r2SCAN gives Si: the Si(001) surface with 1 As, 1 P, 1 Si and 2 H added, structure b76b90 a relative energy (starting structure = 0) of -0.96 eV.